{"compound": "a-HfO2 with a surface OH coverage of 6.7 per nm²", "system": "H2O adsorbed on a full inhibitor layer of pivalic acid (bound by tBuCOOH + OH* → C5H9O2* + H2O; 3.3 per nm²), surface cell area 1.19 nm²", "method": "transition-state theory on optB88-vdW//r²SCAN+rVV10", "remark": "r2SCAN+rVV10 missed its lab check on layers' densities and losses; includes a rearrangement of the surface; one patch of a glass that a learned potential made", "Arrhenius parameter Ea of molecular desorption at 250 °C [eV]": 0.78, "log10 of the molecular desorption rate constant in s⁻¹ at 150 °C": 7.5, "log10 of the molecular desorption rate constant in s⁻¹ at 250 °C": 9.3, "log10 of the molecular desorption rate constant in s⁻¹ at 350 °C": 10.5, "log10 of the molecular desorption rate constant in s⁻¹ at 450 °C": 11.3}